Compound  Space group  Case  Functional  Remark  Result
Ti2Ru5Al3  P-1  point defect Fe_{Al} (site 1 of 2), 1 of 9 replaced  PBEsol  -  density of states within about 0.4 eV of the Fermi level 0.596 states/eV per atom; spin polarisation near the Fermi level 0.82 %; net spin moment of the cell 2.799 μB; largest spin moment on one atom 2.502 μB
Ca3YAl8  P3m1  -  HSE06  -  density of states within about 0.4 eV of the Fermi level 0.438 states/eV per atom
ordered YSi1.5Ge1.5  C2/m  -  r2SCAN  -  lattice constant a 21.06 Å; lattice constant b 3.926 Å; lattice constant c 7.680 Å; density 5.019 g/cm³; mean distance to the nearest neighbour 2.536 Å; β of the conventional cell 90.03 °
V5RuSi2  P-4m2  point defect Al_{Si}, 1 of 8 replaced  r2SCAN  -  substitution energy 1.1 eV
AgInZrTe3  P21/m  -  PBEsol  -  formation energy -0.5 eV per atom
AgCuGeSe3  Cc  (010) surface, 6.0 Å film  r2SCAN  -  mean distance to the nearest neighbour 2.392 Å; distance between the film's outermost nuclei 4.771 Å; shortest distance between two atoms 2.323 Å
Ag2TeSe4  Pbam  Sb substituting for Se (2-fold site), 1 in 16  r2SCAN+SOC  doubtful: it includes the strain energy of another functional's geometry  substitution energy -0.4 eV
La2Se3  R-3c  (0001) face, t_film = 13.0 Å  r2SCAN  -  electron affinity 4.5 eV